Calculated properties

HSE06 with spin–orbit coupling run on Cs₃AlGe₂O₇ (space group C2/c), holes (remark: The holes are so heavy that they may hop rather than move in bands, which the calculation assumes) finished: thermopower at 300 K for a doping level of 1e+18 cm⁻³ = 774 μV K⁻¹, thermopower at 300 K for a doping level of 1e+19 cm⁻³ = 576 μV K⁻¹, thermopower at 300 K for a doping level of 1e+20 cm⁻³ = 377 μV K⁻¹, thermopower at 300 K for a doping level of 1e+21 cm⁻³ = 174 μV K⁻¹
HSE06 with spin–orbit coupling run on Li6O(PO4)Br (space group F-43m), holes (remark: The holes are so heavy that they may hop rather than move in bands, which the calculation assumes) finished: thermopower at 300 K for a doping level of 1e+18 cm⁻³ = 852 μV K⁻¹, thermopower at 300 K for a doping level of 1e+19 cm⁻³ = 654 μV K⁻¹, thermopower at 300 K for a doping level of 1e+20 cm⁻³ = 456 μV K⁻¹, thermopower at 300 K for a doping level of 1e+21 cm⁻³ = 258 μV K⁻¹
r²SCAN with spin–orbit coupling run on C₆H₅NO₇PbS (space group P1̄), holes finished: thermopower at 300 K for a doping level of 1e+18 cm⁻³ = 637 μV K⁻¹, thermopower at 300 K for a doping level of 1e+19 cm⁻³ = 439 μV K⁻¹, thermopower at 300 K for a doping level of 1e+20 cm⁻³ = 245 μV K⁻¹, thermopower at 300 K for a doping level of 1e+21 cm⁻³ = 72 μV K⁻¹
HSE06 with spin–orbit coupling run on Rb₂C₆O₄Br₂·2H₂O (space group P2₁/c), holes finished: thermopower at 300 K for a doping level of 1e+18 cm⁻³ = 739 μV K⁻¹, thermopower at 300 K for a doping level of 1e+19 cm⁻³ = 541 μV K⁻¹, thermopower at 300 K for a doping level of 1e+20 cm⁻³ = 342 μV K⁻¹, thermopower at 300 K for a doping level of 1e+21 cm⁻³ = 140 μV K⁻¹
HSE06 with spin–orbit coupling run on GaBF₄ (space group Pnma), holes (remark: The holes are so heavy that they may hop rather than move in bands, which the calculation assumes) finished: thermopower at 300 K for a doping level of 1e+18 cm⁻³ = 782 μV K⁻¹, thermopower at 300 K for a doping level of 1e+19 cm⁻³ = 584 μV K⁻¹, thermopower at 300 K for a doping level of 1e+20 cm⁻³ = 386 μV K⁻¹, thermopower at 300 K for a doping level of 1e+21 cm⁻³ = 188 μV K⁻¹
HSE06 with spin–orbit coupling run on Ba₂Bi₂O₂Se₃ (space group C2/m), electron transport finished: thermopower at 300 K for a doping level of 1e+18 cm⁻³ = -562 μV K⁻¹, thermopower at 300 K for a doping level of 1e+19 cm⁻³ = -365 μV K⁻¹, thermopower at 300 K for a doping level of 1e+20 cm⁻³ = -172 μV K⁻¹, thermopower at 300 K for a doping level of 1e+21 cm⁻³ = -21 μV K⁻¹
HSE06 with spin–orbit coupling run on Sr2P2Se6 (space group P21/c), electrons finished: thermopower at 300 K for a doping level of 1e+18 cm⁻³ = -625 μV K⁻¹, thermopower at 300 K for a doping level of 1e+19 cm⁻³ = -427 μV K⁻¹, thermopower at 300 K for a doping level of 1e+20 cm⁻³ = -232 μV K⁻¹, thermopower at 300 K for a doping level of 1e+21 cm⁻³ = -76 μV K⁻¹
HSE06 hybrid DFT run on matlockite-type TbOCl, holes finished: thermopower at 300 K for a doping level of 1e+18 cm⁻³ = 670 μV K⁻¹, thermopower at 300 K for a doping level of 1e+19 cm⁻³ = 472 μV K⁻¹, thermopower at 300 K for a doping level of 1e+20 cm⁻³ = 280 μV K⁻¹, thermopower at 300 K for a doping level of 1e+21 cm⁻³ = 136 μV K⁻¹